First-principles data

crystal & space group & system & method & remark & result \\
\hline
amorphous SiO2 with 4.1 OH per nm² & - & reaction O-H* + RuO4 → O-RuO3(OH)* at a full inhibitor layer of 1,3-dimethylimidazol-2-ylidene (bound by IMe + H* → C5H9N2*; 0.7 per nm²), 1.45 nm² cell, gas at 10 Pa & transition-state theory on optB88-vdW//r²SCAN+rVV10 & not checked against measurements; one patch of a glass that a learned potential made; the slab has a lower form; with estimated vibrations & lg(k/s⁻¹) for the reaction starting from the adsorbed state, 250 °C -0.7 \\
ZnInGaO4 & R3m & Zr on Ga's site, ordered model, charge +1, no free-carrier scattering, 1e20 defects/cm³ & HSE06 (partly with r²SCAN force constants) + T-matrix and Boltzmann transport & the same calculation in r2SCAN missed its lab check on dopants that give free carriers; the real, disordered material conducts heat much less well & average mass-only phonon-defect scattering rate at 0.5 THz 0.00051 ns⁻¹; average mass-only phonon-defect scattering rate at 1 THz 0.0081 ns⁻¹; average mass-only phonon-defect scattering rate at 1.5 THz 0.044 ns⁻¹; average mass-only phonon-defect scattering rate at 2 THz 0.14 ns⁻¹; average mass-only phonon-defect scattering rate at 3 THz 0.26 ns⁻¹; average mass-only phonon-defect scattering rate at 4 THz 3.2 ns⁻¹ \\
C–H bond scission in adsorbed ethylcyclopentadienyl to give cyclo[C(CHCH$_3$)CHCHCHCH]* + H* on Ir(111) & - & - & r²SCAN+rVV10//rev-vdW-DF2 & not checked against measurements & reaction energy E$_{rxn}$, non-interacting separate adsorbates -0.69 eV \\
gaseous CoO(OH) & - & name: hydroxooxocobalt & PBE0-D3(BJ)//ωB97X-D3(BJ) & the triplet is spin-contaminated, so the true gap may differ much & electronic energy difference (triplet minus quintet) 0.57 eV \\
Si-terminated fluorite NiSi2(111) with a flat, clean surface & - & cut with its top layer 1.55 Å above the next (Si) layer, primitive surface cell & r²SCAN & not checked against measurements & interband reflection probability of electrons 0.24 \\
iridium monosilicide (IrSi) & No. 62 & free-standing (100) slab, 1.11 nm thick,, 12 atomic planes, Si termination top and bottom, bulk-truncated d$_{12}$(Si–Ir) = 1.00 Å, 300 K, I ∥ [001] & r²SCAN & not checked against measurements & ballistic conductance per unit width G/W 7.06 G₀/nm; ballistic conductance per unit cross-sectional area 0.493 ×10¹⁵ S/m²; Sharvin conductance per unit area relative to the bulk value 1.55; electrical conductivity normalized to the bulk value for the same constant relaxation time 1.49 \\
gas-phase reaction PH2(OEt) → PH3 + MeCHO & - & - & ωB97M(2)//PBE0-D3(BJ) & not checked against measurements & ΔrH(298 K) 59.9 kJ mol⁻¹ \\
bare W(110) & - & reaction [C2H3O2]* + Mo(MeCp)(CO)2(NO) → [C2H3O2]Mo(MeCp)(CO)(NO)* + CO (Mo(MeCp)(CO)2(NO) = dicarbonyl(methylcyclopentadienyl)(nitrosyl)molybdenum) at a full inhibitor layer of acetic acid (bound by AcOH → C2H3O2* + ½ H2; 7.4 per nm²), 1.48 nm² cell, gas at 10 Pa & transition-state theory on r²SCAN+rVV10 & not checked against measurements; an unconfirmed saddle; with estimated vibrations & Arrhenius activation energy at 250 °C, relative to the adsorbed state 1.67 eV; log10 of the attempt frequency for reaction from the adsorbed state in s⁻¹ at 250 °C 8.9; lg(k/s⁻¹) for the reaction starting from the adsorbed state, 250 °C -7.2; common logarithm of the rate coefficient for the reverse process (per second) at 250 °C 8.9; log10 of the reaction probability at 250 °C -21.1 \\
amorphous InGaZnO_x (In/Ga/Zn molar ratio 2/1/2) & - & Zn atom (bonded to 4 O; 2.67 Å from the defect) at interstitial H (charge -1; as a hydroxyl; nearest metals In at 2.6 Å, Zn at 2.7 Å, In at 2.7 Å, In at 2.7 Å and In at 2.8 Å) & r²SCAN & not checked against measurements; a learned potential made the glass; it may ionize in a larger cell; metals trap two of the electrons, and in HSE06 such forms are almost never as stable as charge +1; includes a lasting rearrangement of the glass; without the cell's charged background, about 0.2 eV higher per unit of positive charge; with the core hole its sign may differ & initial-state Zn 1s core-level binding energy shift relative to the Zn average in the defect-free film 0.33 eV; defect-induced initial-state shift in the Zn 1s binding energy of the same atom 0.48 eV \\
amorphous In-Ga oxide (In:Ga = 1:2) & - & O atom (neighbours Ga at 1.89 Å (which has 4 O), Ga at 1.95 Å (4 O), Ga at 2.11 Å (4 O), In at 2.38 Å (6 O); 2.81 Å from the defect) at an O vacancy (charge +1; the missing O was bonded to 2 In and 1 Ga; nearest metals Ga at 1.9 Å, In at 2.7 Å, Ga at 3.0 Å, Ga at 3.2 Å and In at 3.2 Å) & r²SCAN & not checked against measurements; a learned potential made the glass; it may ionize in a larger cell; this form is never the stable one in HSE06 & ¹⁷O a$_{iso}$ -88.0 MHz; ¹⁷O hyperfine tensor eigenvalue closest to zero -77.0 MHz; ¹⁷O hyperfine coupling A$_{yy}$ (intermediate-magnitude principal value) -77.0 MHz; largest-magnitude principal value of the ¹⁷O hyperfine tensor -110 MHz \\
CuAu-ordered AlGaAs$_2$ & No. 115 & $\mathrm{Mo_{i}}$, ordered alloy, chemical potentials referenced to the elemental phases & r²SCAN with HSE06 band edges & a lower state may be missing; not checked against measurements & midgap formation energy 3.26 eV; lowest-formation-energy charge state at midgap 0.00 e \\
Al(CH$_3$)$_2$* → Al(CH$_3$)* + CH$_3$* on Al/Ir-terminated IrAl(110) & - & - & harmonic transition-state theory on optB88-vdW//rev-vdW-DF2 & the same calculation in rev-vdW-DF2 missed its lab check on barriers & log10(k$_f$/s⁻¹) at 200 °C 10.4; log10(k$_f$/s⁻¹) at 300 °C 10.8; log10(k$_f$/s⁻¹) at 400 °C 11.1; base-10 logarithm of the per-site reverse rate constant in s⁻¹ at 300 °C and unit coverages 6.1 \\
NBN* dissociation to BN* + N* at the (10$\bar{1}$5) surface of ruthenium & - & - & RPBE//rev-vdW-DF2 & not checked against measurements & reaction energy E$_{rxn}$, non-interacting separate adsorbates -0.67 eV \\
indium zinc oxide (amorphous, 2 In per 1 Zn) & - & O atom (bonded to 4 In; 2.73 Å from the defect) at an O vacancy (charge 0; the missing O was bonded to 3 In; nearest metals In at 1.4 Å, In at 2.1 Å, In at 2.4 Å, In at 3.3 Å and In at 3.3 Å) & LAK on r²SCAN geometries & such values missed their lab check; a learned potential made the glass & ¹⁷O C_Q -3.16 MHz \\
Pd & Fm-3m & intrinsic stacking fault on (111), under 2% tensile biaxial strain in the plane & r²SCAN & not checked against measurements & fault energy per unit area 181 mJ/m² \\
H-covered Si$_{0.5}$Ge$_{0.5}$(100)-(2×1) in which both atoms of every dimer carry one H each & - & reaction Ge-H* + HfCl4 → Ge-HfCl3* + HCl, 1.22 nm² supercell, gas pressure 10 Pa & transition-state theory on rev-vdW-DF2//r²SCAN+rVV10 & this method missed its lab check on sticking probabilities; one random arrangement of the alloy; with estimated vibrations & lg(k/s⁻¹) for the reaction starting from the adsorbed state, 250 °C 0.2 \\
V$_2$CAs MAX phase & - & at the r2SCAN equilibrium geometry & LAK & - & ρλ along the a axis at constant λ 14.2 ×10⁻¹⁶ Ω m²; ρλ along the c axis at constant λ 8.70 ×10⁻¹⁶ Ω m²; resistivity scaling figure of merit ρλ (constant-λ approximation, from orientation-averaged σ) 11.7 ×10⁻¹⁶ Ω m² \\
first intermediate in the aqueous cleavage of the Si-N bond of SiF3-N(SiH3)2 (a cluster model of silicon nitride) by water & - & 3 further explicit waters, in pure water, associative path; at this point: adduct & ωB97M-V/SMD//B3LYP-D4 & - & bond order (Wiberg) of the Si–N linkage to the departing fragment 0.72; partial charge on the central Si from IAO population analysis 1.96 e; IAO charge on the leaving N -1.34 e; new-bond Si–O Wiberg index 0.66 \\
C & Fd-3m & Bi on C's site at the coherent twin boundary on (111), charge +1 & HSE06 on r²SCAN geometries & not checked against measurements & segregation energy at the site closest to the fault plane (negative = bound) -0.545 eV \\
amorphous In-Ga oxide (In:Ga = 1:1) & - & Ga atom (bonded to 5 O at 1.89 to 2.14 Å), defect-free, quenched sample 4 & r²SCAN with semicore states & such values missed their lab check; a learned potential made the glass & ⁷¹Ga quadrupolar coupling constant C_Q -19.6 MHz \\
two-atom system of uncharged Si and Mn in free space & - & lowest-lying state found, unrestricted orbitals & scalar-relativistic MP2 & less sure, as one determinant describes the pair poorly; unlike r2SCAN's & net number of unpaired spins at a separation of 1.3 Å 1 \\
indium zinc oxide (amorphous, 1 In per 1 Zn) & - & Zn atom (bonded to 4 O; 3.84 Å from the defect) at interstitial H (charge -1; as H on metal; nearest metals In at 2.0 Å, In at 2.0 Å, Zn at 2.8 Å, In at 2.9 Å and In at 3.8 Å) & HSE06 on r²SCAN geometries & such values missed their lab check; a learned potential made the glass; usually not the lowest form at this charge & ⁶⁷Zn quadrupolar coupling constant C_Q -24.3 MHz \\
the gas-phase reaction IrCp(CO)2 → IrCp(CO) + CO & - & - & a collision-limit estimate on ωB97M-V//PBE0-D3(BJ) & not checked against measurements; a ground state's spin is unsure & log10(k∞,max/s⁻¹) at 200 °C -11.3; log10(k∞,max/s⁻¹) at 300 °C -6.1; log10(k∞,max/s⁻¹) at 400 °C -2.4 \\
gas-phase dissociative electron attachment e⁻ + SiH(NMe2) → Si(NMe2) + H⁻ & - & - & r²SCAN-D4//ωB97X-D3(BJ) & not checked against measurements & 0 K thermochemical threshold energy 2.39 eV \\